Q: What does r2SCAN give for CsRbMgMnF6 (space group Pmmm)?
A: The avg. distance from Cs to its 12 NNs is 2.993 Å.